Task: estimate the DFT-HSE06 result for Y3Ru2Au (P4/mmm).
Answer: DOS within ~0.4 eV of EF 0.410 states/eV per atom

Q: What does DFT-r2SCAN give for Hf substituting for Ca (14-fold site) in SrCa8Mg4 (C2/m) (1 in 16)?
A: The DOS within ~0.4 eV of EF is 1.017 states/eV per atom.

Task: estimate the DFT-r2SCAN result for a neutral vacancy on the palladium sublattice (8-fold site) in PtPd3In4 (No. 166) (periodic cell with 32 atoms).
Answer: DOS within ~0.4 eV of EF 0.355 states/eV per atom

Q: What does r2SCAN+rVV10 give for a neutral vacancy on the iron sublattice (site 1 of 3) in MnFe4Pt3Ni4 (No. 47) (periodic cell with 48 atoms)?
A: The DOS within ~0.4 eV of EF is 0.571 states/eV per atom, the spin polarisation near the Fermi level is -50.28 %, the total magnetization of the cell is 79.45 μ_B and the largest on-site spin moment is 3.978 μ_B.

Task: estimate the DFT-r2SCAN result for a neutral iridium-on-scandium antisite defect (11-fold site) in Sc4IrCo2 (No. 166) (periodic cell with 28 atoms).
Answer: DOS within ~0.4 eV of EF 0.617 states/eV per atom

Task: estimate the r2SCAN+D3(BJ) result for a neutral selenium-on-tin antisite defect (site 2 of 2) in Ta2Sn3Se10 (No. 2) (periodic cell with 30 atoms).
Answer: DOS within ~0.4 eV of EF 0.227 states/eV per atom

Task: estimate the DFT-PBEsol result for HfNb2Cr2N5 (No. 160).
Answer: DOS within ~0.4 eV of EF 0.412 states/eV per atom, spin polarisation near the Fermi level -16.45 % and largest on-site spin moment 2.006 μ_B

Task: estimate the DFT-HSE06 result for a manganese atom occupying a nickel lattice site in HfPtNi4 (No. 216) (substitution level 1/16).
Answer: DOS within ~0.4 eV of EF 0.353 states/eV per atom, spin polarisation near the Fermi level -4.22 %, total magnetization of the cell 11.24 μ_B and largest on-site spin moment 3.894 μ_B

Q: What does DFT-HSE06 give for a neutral palladium-on-tellurium antisite defect (3-fold site) in Pd2Te3 (No. 166) (periodic cell with 35 atoms)?
A: The DOS within ~0.4 eV of EF is 0.446 states/eV per atom.

Q: What does HISS give for Sc3Hf5N8 (No. 166)?
A: The DOS within ~0.4 eV of EF is 0.206 states/eV per atom.

Task: estimate the r2SCAN+D3(BJ) result for a chlorine atom occupying a selenium lattice site (next to 1 Pt and 2 Sn) in VSn2PtSe8 (No. 10) (substitution level 1/16).
Answer: DOS within ~0.4 eV of EF 0.332 states/eV per atom, spin polarisation near the Fermi level 45.79 %, total magnetization of the cell 3.422 μ_B and largest on-site spin moment 1.768 μ_B

Task: estimate the HISS result for FePd5Au2 (No. 139).
Answer: DOS within ~0.4 eV of EF 0.452 states/eV per atom and largest on-site spin moment 3.956 μ_B

Task: estimate the vdW-DF-cx result for Y3NiAl3 (No. 2).
Answer: DOS within ~0.4 eV of EF 0.851 states/eV per atom

Task: estimate the r2SCAN+SOC result for Hf9Zr13Ta2N24 (No. 157) (pair in the middle configuration).
Answer: DOS within ~0.4 eV of EF 0.266 states/eV per atom

Task: estimate the r2SCAN+D3(BJ) result for Sc substituting for Mo (site 2 of 2) in TaMo3Se8 (Imm2) (1 in 6).
Answer: DOS within ~0.4 eV of EF 0.540 states/eV per atom

Q: What does DFT-HSE06 give for Ta substituting for Zr in ZrTi4Mn (C2/m) (25% Ta)?
A: The DOS within ~0.4 eV of EF is 0.561 states/eV per atom.